DFT results

At the TASK level, Al₂Fe₄HfTi [P4/nmm] (2 + 2 superlattice) (remark: doubtful) shows a D(E) averaged from about 0.4 eV below to about 0.4 eV above EF of 0.831 states/eV per atom, a DOS spin polarization near EF of -48.07 % and a largest local spin magnetic moment μ_spin of 2.456 μB. At the r2SCAN level, Al₂CoIr [P4/mmm] (3 + 3 superlattice) shows a D(E) averaged from about 0.4 eV below to about 0.4 eV above EF of 0.233 states/eV per atom, a DOS spin polarization near EF of 34.50 % and a largest local spin magnetic moment μ_spin of 0.542 μB. At the r2SCAN level, CuNb₅ [Cmmm] shows a D(E) averaged from about 0.4 eV below to about 0.4 eV above EF of 0.992 states/eV per atom. According to PBEsol, C₂TaZr [P-3m1] (3 + 3 superlattice) has a D(E) averaged from about 0.4 eV below to about 0.4 eV above EF of 0.256 states/eV per atom, a polycrystalline shear modulus in the Voigt-Reuss-Hill approximation of 206.5 GPa, an E_VRH of 499.6 GPa, a polycrystalline Poisson's ratio ν (Hill average) of 0.210, a longitudinal wave velocity of the polycrystalline aggregate of 7.336 km/s and a vt (polycrystal) of 4.447 km/s. At the r²SCAN+SOC level, Ag₂BaSiZn [Imm2] shows a D(E) averaged from about 0.4 eV below to about 0.4 eV above EF of 0.320 states/eV per atom. At the HSE06 level, TiAlRu [Pmmm] (1 + 1 superlattice) shows a D(E) averaged from about 0.4 eV below to about 0.4 eV above EF of 0.439 states/eV per atom. At the r²SCAN+D3(BJ) level, WNbSe2S2 [P3m1] (4 + 4 superlattice) shows a D(E) averaged from about 0.4 eV below to about 0.4 eV above EF of 0.396 states/eV per atom. At the PBEsol level, Co₃Ti [I4/mmm] (remark: doubtful) shows a D(E) averaged from about 0.4 eV below to about 0.4 eV above EF of 1.364 states/eV per atom, a DOS spin polarization near EF of -7.23 % and a largest local spin magnetic moment μ_spin of 0.445 μB. According to PBEsol, MoTiV₂ [Immm] has a D(E) averaged from about 0.4 eV below to about 0.4 eV above EF of 1.344 states/eV per atom. At the PBEsol level, Co₂CuPdPtSi [P-4m2] (4 + 4 superlattice) shows a D(E) averaged from about 0.4 eV below to about 0.4 eV above EF of 0.999 states/eV per atom, a DOS spin polarization near EF of -60.82 % and a largest local spin magnetic moment μ_spin of 1.913 μB. According to v2-sregTM, AgLaPb [P6₃mc] has a D(E) averaged from about 0.4 eV below to about 0.4 eV above EF of 0.253 states/eV per atom. At the r2SCAN level, VGeO2 [R-3m] shows a D(E) averaged from about 0.4 eV below to about 0.4 eV above EF of 0.491 states/eV per atom, a DOS spin polarization near EF of 80.23 % and a largest local spin magnetic moment μ_spin of 1.737 μB.